Calculated properties

the elementary step SiCl4* → SiCl3* + Cl* on the Si termination of tetragonal MoSi2(112) at 5.6 nm⁻² I precoverage (A = 1.24 nm²) was studied in RPBE//rev-vdW-DF2 (remark: the surface itself rearranges; the barrier may be too high, as the path starts above the reactants' lowest state; the layer rearranges into a higher form than its reference, and a lower one may exist; the search may have missed a lower arrangement of the layer; the reactant is unbound in this method, so this means little), where its transition-state energy relative to the adsorbed reactant equals 3.73 eV.
Within r²SCAN, an O atom (bonded to 1 Ga and 2 Zn; 3.17 Å from the defect) at an O vacancy (charge +2; the missing O was bonded to 4 Zn; nearest metals Zn at 1.8 Å, Zn at 2.1 Å, Zn at 2.4 Å, Zn at 2.5 Å and Ga at 3.0 Å) in amorphous Ga-Zn oxide (Ga:Zn = 1:1) (remark: not checked against measurements; a learned potential made the glass; without the cell's charged background, about 0.2 eV higher per unit of positive charge; with the core hole its sign may differ) is found to have an O 1s XPS binding energy shift (initial-state approximation) referenced to the mean of all O sites in the defect-free film of -0.41 eV and a change in the atom's initial-state O 1s binding energy on introducing the defect of 0.00 eV.
Within ωB97M-V//ωB97X-D3(BJ), the pre-reactive complex for the protonolysis reaction RhF5I + HI → RhF4I2 + HF in the gas phase (multiplicity = 2) (remark: not checked against measurements; spin-contaminated; a ground state's spin is unsure) is found to have a H(298 K) − ΣH(free reactants, 298 K) of -84.8 kJ mol⁻¹.
Within rev-vdW-DF2, Co(CH3C(O)CC(CH3)O)/CoSi2(110) (Co/Si-terminated) is found to have a sum of net atomic Bader charges over the adsorbate of -1.61 e, an adsorption-induced work function shift Δφ for a surface area of 1.21 nm² per adsorbate of -0.83 eV and a harmonic ν_max of the adsorbate of 3062 1/cm.
Within r²SCAN, Ru at the Σ9 (221)[1-10] symmetric tilt grain boundary in fcc Rh (one solute atom per 0.87 nm²) (remark: only its sign was checked against measurements; the host has moments that may be an artifact) is found to have a free-surface minus interface segregation energy per solute atom (Rice-Wang, negative = embrittling), with the most stable site on either fracture surface of -0.05 eV and a work of separation with solute minus that without, per area (solute at the most stable site of either fracture surface) of -0.01 J/m².
Within ωB97M-V/SMD//B3LYP-D4, the aqueous reaction between the HF2⁻ anion and SiH(SiH3)2-H (a cluster analogue of silicon) that breaks the Si–H bond (1 extra explicit H2O, 1 M etchant, associative mechanism) (remark: this method missed its lab check; no saddle was found, so a constrained structure stands in for it; with so few waters the separated reactants lie too high, so the etchant seems too reactive) is found to have a relative Gibbs energy of TS2 (Si-H cleavage and H transfer, 25 °C, separated reactants = 0) of 80.4 kJ mol⁻¹.
β-Ga2O3 (C2/m) with Ta on 2.5% of the Ga sites (9.5×10²⁰ cm⁻³) (periodic array of neutral dopants, site beside 6 O, at the undoped r2SCAN lattice, site symmetry m, no spin-orbit coupling) was studied in LAK on r2SCAN geometries (remark: the same calculation in HSE06 missed its lab check), where its increase in the optical gap ΔEg,opt (undoped host, rigid bands, equal electron density) equals 1.027 eV, its electron optical mass (pristine host, rigid-band model, same carrier concentration) equals 0.427 m0 and its rigid-band unscreened plasma energy of the pristine host at equal electron density equals 1.75 eV.
Within dielectric-dependent range-separated hybrid r2SCAN, a pair of neighbouring C_Se substitutional defects in the same plane of a free-standing 2H-WSe2 monolayer (remark: such values missed their lab check) is found to have a charge-state transition level (0/1-) referenced to the VBM of 1.42 eV, a charge-state transition level (0/1-) under the CBM of 1.15 eV and a defect level ε(0/-1) with respect to the vacuum level of -4.34 eV.
Within rev-vdW-DF2, Al(C2H5) adsorbed on the Al-terminated NiAl(100) surface is found to have a nearest-neighbour distance from adsorbate Al to surface Al of 2.68 Å, an Al–C bond length in the adsorbate of 1.99 Å, a C–H bond length in the adsorbate of 1.10 Å and an intra-adsorbate C–C bond length of 1.53 Å.
One impact of a neutral 5 eV Cl atom on bare TiN(100) surface (incident along the normal, aimed at a point 0.1 Å from the highest Ti atom, on a line that passes 0.10 Å from Ti 0.2 Å below the top and 0.10 Å from N 2.2 Å below the top, slab at 0 K, at the moment of the greatest force on the projectile) was studied in RPBE on r2SCAN geometries (remark: not checked against measurements; one trajectory, not a mean), where its PE vs. resting slab + distant projectile equals 3.94 eV.
a single Y atom adsorbed on Hf(0001) was studied in PBEsol (remark: the same calculation in r2SCAN+rVV10 missed its lab check on barriers), where its Ea for hopping along the fast-diffusion direction equals 0.072 eV.
the reaction N2O* → NO* + N* on Ir(111) precovered with 3.1 acac per nm² (1.61 nm² cell, acac: acetylacetonate) was studied in harmonic transition-state theory on optB88-vdW//rev-vdW-DF2 (remark: the same calculation in rev-vdW-DF2 missed its lab check on clean surfaces' barriers; the layer has a lower arrangement that the search missed; the barrier may be far too high, as the path may not begin at the reactant's lowest pose; the search may have missed a lower arrangement of the layer), where its log10 of the reactive uptake coefficient at 300 °C, excluding site blocking by the layer equals -4.4.
A Zn atom (bonded to 5 O; 3.87 Å from the defect) at an O vacancy holding one H (charge +1; as H on metal; the missing O was bonded to 2 In and 2 Zn; nearest metals Zn at 1.8 Å, In at 2.2 Å, In at 2.2 Å, Zn at 2.9 Å and Zn at 3.5 Å) in amorphous In-Ga-Zn-O (In:Ga:Zn = 5:1:3) was studied in r²SCAN (remark: such values missed their lab check; a learned potential made the glass), where its ⁶⁷Zn quadrupolar coupling constant C_Q equals 17.5 MHz and its EFG asymmetry parameter η equals 0.83.
Hf-O bond scission by aqueous HF2⁻ in HfF3-OSi(OH)3 (a model cluster for Hf silicate) (3 extra explicit H2O, [etchant] = 1 M, incoming ligand coordinates to the metal first) was studied in r2SCAN-D4/SMD//B3LYP-D4 (remark: this method missed its lab check; in ωB97M-V/SMD it lies below a neighboring minimum, so is no barrier from that side; includes the metal's uptake of water; the metal may hold too few waters; forms with a further bridge, which can be much lower, were left out), where its relative Gibbs energy of the third transition state (hydrogen transfer, 25 °C, separated reactants = 0) equals -148.5 kJ mol⁻¹.
Within DD-PBE0 on HSE06 geometries, Si on Zr's site next to interstitial O in monoclinic ZrO2 in P21/c (charge +1, spin 1/2, about C1 symmetry, nucleus: O with 1 O at 1.32 Å, 1 Si at 1.85 Å and 1 Zr at 2.71 Å, part of the defect and with the most spin) (remark: the sign means little, as η is near 1) is found to have a ¹⁷O quadrupolar coupling constant CQ of 12.1 MHz.
SiH3Cl* → SiH2Cl* + H* on Ni/Si-terminated NiSi(111) with 1.9 Me-amd per nm² (1.54 nm² cell, Me-amd: N,N'-dimethylacetamidinate) was studied in RPBE//rev-vdW-DF2 (remark: the layer rearranges into a higher form than its reference, and a lower one may exist; the search may have missed a lower arrangement of the layer; the barrier may be too low, as DFT didn't follow the whole path; getting through the layer probably has a higher barrier), where its Ea of the reverse step, with the products adsorbed apart as the reference equals 1.45 eV and its apparent activation barrier, referenced to the gas-phase reactant equals 0.12 eV.
Within HSE06 ΔSCF on r2SCAN+rVV10 geometries, a C atom (in C16H41HfN4; bonded to 2 H, N and C; C-N 1.45 Å, C-C 1.52 Å; one of 5 alike) of reacted Hf(NEt2)4 (turned into C16H41HfN4 (with H from the slab, on O)) on amorphous SiO2 with 4.1 OH per nm² (coverage 0.34 per nm²) (remark: not checked against measurements; one small patch, and a learned potential made the glass; the surface is metastable, as it has a lower form; other products may be lower) is found to have a core-level C 1s binding-energy shift (relative to C bonded to 2 H, N and C in gaseous Hf(NEt2)4, a mean over 8 such atoms) of -0.06 eV.
Within r2SCAN-D4/SMD//B3LYP-D4, hydrolysis of the In–Sb bond in the InSb cluster model In(OH)2(H2O)-SbH2 by H2O in aqueous solution (model with 3 extra explicit waters, bond hydrolysis in pure water) (remark: this method missed its lab check; includes the metal's uptake of water; the metal may hold too few waters) is found to have a Gibbs energy of the first transition state relative to the separated reactants (2 In-O bonds form and In-Sb breaks, 25 °C) of 99.2 kJ/mol, a ΔG_INT relative to infinitely separated reactants (bond cleaved, no new group besides water bound to the metal), 25 °C of 85.0 kJ mol⁻¹, a ΔG of TS2 vs. separated reactants (H transfer, 25 °C) of 95.1 kJ mol⁻¹ and a free energy of the product complex with respect to the isolated reactants at 25 °C of 50.2 kJ mol⁻¹.
Within HSE06, interstitial O near the interface of SiO2 on the polar faces of 4H-SiC (7.2 Å into the 4H-SiC from interface 1, the Si face, (0001), of 4H-SiC against SiO2, bonded to 1 C + 2 Si at charge +2, bonded to 4 Si at charge -2) (remark: one site in one model; one charge is only metastable; its depth differs with its charge; this method missed its lab check) is found to have a (+2/+1) charge transition level above the VBM of 4H-SiC of -0.18 eV, an E_CBM − ε(+2/+1) in 4H-SiC of 3.32 eV, a (+2/+1) charge transition level above the VBM of amorphous SiO2 of 1.88 eV and a trap depth below the conduction band of amorphous SiO2, +2/+1 transition of 5.59 eV.
α-Ga2O3 (R-3c) with Ce on 1.56% of the Ga sites (6.5×10²⁰ cm⁻³) (periodic array of neutral dopants, at the undoped r2SCAN lattice, no spin-orbit coupling) was studied in r²SCAN (remark: not checked against measurements; dopant states pin the Fermi level, so the carrier count is an estimate), where its mean energy of the lowest majority-spin Ce f level in the conduction band (above the valence band edge) equals 3.97 eV, its bottom of the lowest majority-spin Ce f level in the conduction band (above the valence band edge) equals 3.96 eV, its top of the lowest majority-spin Ce f level in the conduction band (above the valence band edge) equals 3.97 eV, its filling of the lowest majority-spin Ce f level in the conduction band equals 88 % and its share on Ce of the lowest majority-spin Ce f level in the conduction band equals 97 %.
Within r2SCAN+rVV10, polar orthorhombic (Pca2_1) Hf0.5Zr0.5O2, Mg on 3.12% of cation sites, compensating O vacancies on 1.56% of O sites, uncompensated O vacancies on 1.56% of O sites (no applied stress, one SQS realization with cell contents Zr16Hf15MgO62) (remark: not checked against measurements) is found to have an arithmetic mean of the Voigt and Reuss bulk moduli of 209 GPa and an arithmetic mean of the Voigt and Reuss shear moduli of 105 GPa.
Within r2SCAN+rVV10 + spin-orbit coupling, Nb adsorbed on free-standing single-layer 2H-WS2 (remark: such values missed their lab check) is found to have a charge-state transition level (2+/1+) referenced to the VBM of -0.45 eV, a charge-state transition level (2+/1+) under the CBM of 2.16 eV and a defect level ε(+2/+1) with respect to the vacuum level of -6.17 eV.
An O atom (of a hydroxyl; neighbours Zn at 2.06 Å (which has 4 O), Zn at 2.14 Å (5 O), Ga at 2.15 Å (5 O); H at 0.970 Å; 0.97 Å from the defect) at interstitial H (charge +1; as a hydroxyl; nearest metals Zn at 2.5 Å, Zn at 2.5 Å, Ga at 2.7 Å, Zn at 2.9 Å and Zn at 3.3 Å) in amorphous gallium-zinc oxide (1:5 Ga:Zn) was studied in r²SCAN (remark: not checked against measurements; a learned potential made the glass; without the cell's charged background, about 0.2 eV higher per unit of positive charge; with the core hole its sign may differ), where its O 1s XPS binding energy shift (initial-state approximation) referenced to the mean of all O sites in the defect-free film equals 1.47 eV and its change in the atom's initial-state O 1s binding energy on introducing the defect equals 1.55 eV.
An isolated [0001] wire in vacuum, 0.43 nm in diameter, of WC in P-6m2, no. 187 (4 atoms/cell, cell formula W2C2) was studied in RPBE on rescaled r2SCAN geometries (remark: this method missed its lab check on elements' work functions; partly reconstructed from the ideal cut), where its electron work function equals 4.67 eV.